Calculated properties

Q: What does r²SCAN with spin–orbit coupling give for electrons in the conduction band of BaSr2AsN (P4/mmm) (remark: The undoped crystal's own electrons and holes change the coefficient by 10 μV/K or more up to 10¹⁸ per cm³ at 300 K, up to 10¹⁹ at 600 K and up to 10²⁰ at 900 K, and the second set's often at heavier doping and lower temperature too. Those values hang on the gap, and on giving electrons and holes the same relaxation time. r2SCAN usually makes a gap too narrow. HSE06 gives these bands a gap of 0.50 eV)?
A: The Seebeck coefficient at 600 K and a carrier concentration of 1e+18 cm⁻³ is -62 μV K⁻¹, the Seebeck coefficient at 600 K and a carrier concentration of 1e+19 cm⁻³ is -124 μV K⁻¹ and the Seebeck coefficient at 600 K and a carrier concentration of 1e+20 cm⁻³ is -124 μV K⁻¹.

Task: estimate the r²SCAN with spin–orbit coupling result for electrons in the conduction band of CsSH (I4/m).
Answer: Seebeck coefficient at 300 K and a carrier concentration of 1e+18 cm⁻³ -446 μV K⁻¹, Seebeck coefficient at 300 K and a carrier concentration of 1e+19 cm⁻³ -252 μV K⁻¹, Seebeck coefficient at 300 K and a carrier concentration of 1e+20 cm⁻³ -93 μV K⁻¹ and Seebeck coefficient at 300 K and a carrier concentration of 1e+21 cm⁻³ -34 μV K⁻¹